Simulation summary

* ScInN2 (R-3m), under biaxial strain of +1.2% in the (10-10) plane: PBEsol bulk modulus 181 GPa